First-principles data

| formula | system | method | remark | Δμ per cell on adsorption (positive for positive end outward) [e Å] | zero-point energy correction to the adsorption energy [eV] | harmonic adsorption entropy at 250 °C and 1 bar [J/(mol K)] |
|---|---|---|---|---|---|---|
| amorphous SiO2 with 4.1 OH per nm² | triisobutylaluminium adsorbed, 1.45 nm² cell | r²SCAN+rVV10 | one patch of a glass that a learned potential made; the slab has a lower form | -0.41 | 0.03 | -220 |